Simulation summary

1. Hf-Zr-Ni-Ru compound Hf<sub>2</sub>Zr<sub>4</sub>Ni<sub>3</sub>Ru<sub>3</sub> (I4/mmm, tetragonal): PBEsol (remark: doubtful: the cell and its end members may not have kept one structure) energy of mixing from HfZr2Ru3 and HfZr2Ni3 in the P4/mmm structure 44.01 meV/atom
2. hafnium vanadium niobium nitride (Hf<sub>2</sub>V<sub>3</sub>NbN<sub>6</sub>) (P-6m2, hexagonal): r2SCAN+rVV10 (remark: doubtful: it includes the strain energy of another functional's geometry) energy of formation -1.43 eV per atom
3. mercury tungsten nitride (Hg<sub>3</sub>WN<sub>4</sub>) (I-42m, tetragonal): r²SCAN volume 16.0 Å³ per atom
4. copper aluminum selenide (P4<sub>2</sub>/m, tetragonal): HSE06+BSE refractive index at 589 nm with excitons 2.469 [observed: CuAlSe2 (chalcopyrite, I-42d): refractive index = 2.6]
5. ZnHg4S4Te (I-4): mBEEF (remark: doubtful: the gap is so narrow that the bands may be inverted) hole mass (harmonic mean over directions) 0.073 m_e
6. Cd<sub>2</sub>Hg<sub>2</sub>SeS<sub>3</sub> (C2, monoclinic): PBEsol lowest optical phonon at the zone centre (negative if imaginary) 29.29 cm⁻¹
7. Sn<sub>4</sub>Si<sub>3</sub>Ge (Cm, monoclinic): PBEsol density of states within about 0.4 eV of the Fermi level 0.091 states/eV per atom, shear modulus (Hill average) 35.51 GPa, Young's modulus (Hill average) 88.73 GPa, highest zone-centre vibration of the computed cell 427.3 cm⁻¹, energy of mixing from SnGe and SnSi in the P-6m2 structure 2.634 meV/atom, Poisson's ratio (Hill average) 0.249
8. potassium lithium phosphide (KLi<sub>2</sub>P) (Fm-3m, cubic): PBEsol+D3 volume 17.3 Å³ per atom
9. Ba-Pd-Zn compound BaPdZn<sub>2</sub> (R-3m, rhombohedral), using the BaCuZn<sub>2</sub> cell parameters: PBEsol (remark: without LO-TO splitting) top optical phonon 213 cm⁻¹
10. Na<sub>2</sub>TiTeO<sub>6</sub> (R3, rhombohedral), (0001)-plane biaxial strain: -2.4%: PBEsol+DMFT largest lasting moment of a d shell in the paramagnet 0.038 μB, largest instantaneous moment of a d shell 1.156 μB
11. CdZn3Se2STe (Cm): r²SCAN mean electron mass 0.13 electron masses
12. In5P4As (I-4m2): B1WC computed band gap 0.97 eV
13. MgZn<sub>4</sub>SSe<sub>4</sub> (R3m, rhombohedral): vdW-DF2 volume 25.2 Å³ per atom
14. chromium titanium cobalt silicide (CrTiCoSi) (F-43m, cubic): WC density of states within about 0.2 eV of the Fermi level 1.069 states/eV per atom, mean Fermi velocity 1.376 10⁵ m/s, spin polarisation near the Fermi level -89.47 %, largest spin moment on one atom 0.718 μB
15. Mg-Lu-Zn compound MgLu<sub>2</sub>Zn (P4/mmm, tetragonal): MACE-MPA-0 (machine-learned potential) bulk modulus 49 GPa
16. Nb-Mo-Ru compound NbMoRu (P4/nmm, tetragonal): HSE12s computed band gap 0.00 eV
17. CsKRb<sub>2</sub>Mg<sub>4</sub>Bi<sub>4</sub> (I4mm, tetragonal), using the CsKRb<sub>2</sub>Mg<sub>4</sub>Sb<sub>4</sub> cell parameters: HSE06 computed smallest direct gap 1.108 eV
18. Ge<sub>3</sub>S<sub>5</sub>Se (Cm, monoclinic): LDA computed band gap 0.19 eV
19. SrCu4P2 (R-3m), on the lattice of BaCu4P2: r2SCAN+SOC computed band gap 0.00 eV
20. MgCdO2 (R3m): PBEsol (remark: doubtful) mean electronic relative permittivity 4.916, mean lattice thermal conductivity at 300 K 22.17 W/(m K), lattice thermal conductivity across the c axis at 300 K 26.34 W/(m K), mean lattice thermal conductivity at 300 K with a single isotope of each element 23.56 W/(m K), long-wavelength refractive index (mean over directions) 2.217
21. Ni-Ga-Al compound Ni<sub>3</sub>Ga<sub>2</sub>Al (P-3m1, trigonal): LDA volume 11.5 Å³ per atom
22. Sc-Ni-Cu compound ScNi<sub>4</sub>Cu (F-43m, cubic), under an applied pressure of 2 GPa: LDA density of states within about 0.2 eV of the Fermi level 0.983 states/eV per atom
23. LaRhAl5 (P4/mmm): HSE06 computed band gap 0.00 eV
24. Ni-Li-Cu compound Ni<sub>8</sub>Li<sub>3</sub>Cu (P-3m1, trigonal): r²SCAN energy of formation 0.04 eV per atom